Calculated properties

crystal; symmetry; functional; remark; top optical phonon [cm-1]
SnPtS4; P2/m; MACE-MPA-0+D3(BJ) (machine-learned potential); without LO-TO splitting; 330
NiAgIn₄; I422; SevenNet-0 (machine-learned potential); without LO-TO splitting; 146
GaAl₂AsSb₂; P3m1; DFT (PBE); without LO-TO splitting; 340
WMoS₃Te; Pmn2₁; MACE-MPA-0+D3(BJ) (machine-learned potential); without LO-TO splitting; 423
VCoSi; F4̄3m; DFT (PBE); without LO-TO splitting; 358
Bi2Te2S; R-3m; PET-OMAD-S+D3(BJ) (machine-learned potential); without LO-TO splitting; 205
Ru₂GeSi; P2₁; DFT (PBEsol); without LO-TO splitting; 435
HfTiS₄; Pc; DFT (PBE); without LO-TO splitting; 379
MgScGaO4; R3m; MACE-MPA-0 (machine-learned potential); without LO-TO splitting; 618
YAgSe₂; P3m1; DFT-LDA; without LO-TO splitting; 215
beta-tritin tetranitride; P6₃/m; PET-OMAD-S (machine-learned potential); without LO-TO splitting; 755
Fe₃CoPdNi; Cm; EAM (force field); without LO-TO splitting; 268
CoMnCTe; Pmn2₁; SevenNet-l3i5 (machine-learned potential); without LO-TO splitting; 613
Fe₂CoNi; I4/mmm; MEAM (force field); "doubtful: it relaxed to a cell whose proportions differ from the given one's by over 8%; without LO-TO splitting"; 276
HfZr₂Ti₃N₆; C2/m; PET-OMAD-S (machine-learned potential); without LO-TO splitting; 638
MnReS₄; P1̄; MACE-MPA-0+D3(BJ) (machine-learned potential); without LO-TO splitting; 373